Simulation summary

[optB88-vdW//rev-vdW-DF2] the reaction MoH2Cp2* → MoH2(cyclo[CCHCHCHCH])(Cp)* + H* on Mo(110) precovered with 11.4 H per nm², 1.75 nm² cell (remark: the same calculation in rev-vdW-DF2 missed its lab check on clean surfaces' barriers; an adsorbed state may be short-lived; the barrier may be far too high, as the path may not begin at the reactant's lowest pose): activation barrier relative to the adsorbed reactant = 1.01 eV
[RPBE//rev-vdW-DF2] *CH3C(N)NCH2O → *CH3C(N)NCHO + *H over Cu(111): activation barrier relative to the adsorbed reactant = 0.78 eV
[RPBE//rev-vdW-DF2] *CCHCHCHC → *CCHCHCC + *H over Rh(211): activation barrier relative to the adsorbed reactant = 1.13 eV
[r²SCAN+rVV10//rev-vdW-DF2] reaction C6H6* → cyclo[CCHCHCHCHCH]* + H* on Si-terminated tetragonal MoSi2(112) (remark: the same calculation in rev-vdW-DF2 missed its lab check): activation barrier relative to the adsorbed reactant = 1.35 eV, transition-state energy relative to the gas-phase reactant = 0.40 eV
[optB88-vdW//rev-vdW-DF2] *CH3CNCH → *CH2CNCH + *H over Ir(111) (remark: the same calculation in rev-vdW-DF2 missed its lab check): activation barrier relative to the adsorbed reactant = 0.68 eV
[RPBE//rev-vdW-DF2] reaction Ru(chd)* → Ru* + chd* on Ru(10-11), chd: 1,3-cyclohexadiene (remark: DFT didn't follow the whole path): activation barrier relative to the adsorbed reactant = 1.32 eV
[optB88-vdW//rev-vdW-DF2] SiBr2I_ad → SiBrI_ad + Br_ad on TiSi2(021) (C49 phase, Si termination, axes b > c > a) (remark: the same calculation in rev-vdW-DF2 missed its lab check; the surface itself rearranges; a bond is so stretched that an adsorbate may be little more than its pieces; the barrier may be far too high, as the path may not begin at the reactant's lowest pose): activation barrier relative to the adsorbed reactant = 0.57 eV
[rev-vdW-DF2] elementary step SiHI2* + * → SiI2* + H* on TaSi2(10-12) with Si termination (remark: this method missed its lab check): activation barrier relative to the adsorbed reactant = 0.24 eV
[optB88-vdW//rev-vdW-DF2] the reaction CH3NHC* → CH3NC* + H* on Co(0001) (remark: the same calculation in rev-vdW-DF2 missed its lab check): activation barrier relative to the adsorbed reactant = 1.21 eV
[r²SCAN+rVV10//rev-vdW-DF2] elementary step Al(iPr-MeAMD)(CH3)* → Al(CH3)* + iPr-MeAMD* over CoAl(110) with mixed Al/Co termination, iPr-amd: N,N'-diisopropylacetamidinate (remark: the same calculation in rev-vdW-DF2 missed its lab check; the slab's lower magnetic state isn't used): activation barrier relative to the adsorbed reactant = 0.31 eV
[rev-vdW-DF2] the reaction Mo(NH)F5* → Mo(NH)F4* + F* on Mo/N-terminated β-Mo2N(001) (remark: this method missed its lab check): activation barrier relative to the adsorbed reactant = 0.28 eV
[rev-vdW-DF2] the reaction MoOCl2* → MoOCl* + Cl* on Si-terminated Mo3Si(110) (remark: this method missed its lab check; the saddle is mainly another motion than the bond's breaking): activation barrier relative to the adsorbed reactant = 0.13 eV
[optB88-vdW//rev-vdW-DF2] dissociation of adsorbed Ta(NH3)Br4 to adsorbed TaBr4 and NH3 on N-terminated ε-TaN(10-11) (remark: the same calculation in rev-vdW-DF2 missed its lab check): activation barrier relative to the adsorbed reactant = 1.25 eV
[r²SCAN+rVV10//rev-vdW-DF2] dissociation step *CH2OH → *CH2 + *OH on the (110) facet of NiAl terminated by both Al and Ni (remark: the same calculation in rev-vdW-DF2 missed its lab check): activation barrier relative to the adsorbed reactant = 0.53 eV
[r²SCAN+rVV10//rev-vdW-DF2] reaction AlCpCl* → Al(Cp)* + Cl* on Al-terminated Al3Ti(110) (remark: the same calculation in rev-vdW-DF2 missed its lab check): activation barrier relative to the adsorbed reactant = 0.26 eV
[RPBE//rev-vdW-DF2] surface reaction SiH2SiH2(ad) → 2 SiH2(ad) on the Si-terminated (011) face of IrSi (lattice constants b < a < c) (remark: an adsorbate has partly split; a pose with a barely broken bond is lower): activation barrier relative to the adsorbed reactant = 0.52 eV
[optB88-vdW//rev-vdW-DF2] the reaction Ru(PF3)3* → Ru(PF3)2* + PF3* on Al-terminated RuAl(100) (remark: the same calculation in rev-vdW-DF2 missed its lab check; the barrier may be too low, as DFT didn't follow the whole path): activation barrier relative to the adsorbed reactant = 1.16 eV
[RPBE//rev-vdW-DF2] reaction SiH* → H* + Si* on Si-terminated ZrSi2(021) (axes c < a < b): activation barrier relative to the adsorbed reactant = 0.52 eV
[r²SCAN+rVV10//rev-vdW-DF2] the reaction AlH3Br* → AlH2Br* + H* on Al/Sc-terminated Al3Sc(111) (remark: the same calculation in rev-vdW-DF2 missed its lab check; the saddle has no imaginary mode on a rigid slab; the saddle is mainly another motion than the bond's breaking; the top lies below the separated reactants or products): activation barrier relative to the adsorbed reactant = -0.10 eV
[r²SCAN+rVV10//rev-vdW-DF2] the reaction CO2* → CO* + O* on Al-terminated γ-TiAl(110) (remark: the same calculation in rev-vdW-DF2 missed its lab check; the slab's lower magnetic state isn't used): activation barrier relative to the adsorbed reactant = 0.08 eV, transition-state energy relative to the gas-phase reactant = -1.17 eV
[optB88-vdW//rev-vdW-DF2] the reaction AlH3I* → AlH2I* + H* on Al-terminated Al3Ta(110) (remark: the same calculation in rev-vdW-DF2 missed its lab check): activation barrier relative to the adsorbed reactant = 0.22 eV
[RPBE//rev-vdW-DF2] cyclo[CCCH2CH2CHCHCHCH2]* → cyclo[CCCH2CHCHCHCHCH2]* + H* on Al/Ir-terminated IrAl(110): activation barrier relative to the adsorbed reactant = 0.81 eV
[r²SCAN+rVV10//rev-vdW-DF2] the reaction O2* → 2 O* on Ni/Si-terminated NiSi(111) (remark: the same calculation in rev-vdW-DF2 missed its lab check; it probably has a faster way to split): activation barrier relative to the adsorbed reactant = 0.02 eV, transition-state energy relative to the gas-phase reactant = -3.15 eV
[RPBE//rev-vdW-DF2] surface dissociation step CO(ad) → C(ad) + O(ad) on TiN(100), N/Ti termination: activation barrier relative to the adsorbed reactant = 1.86 eV, transition-state energy relative to the gas-phase reactant = 1.38 eV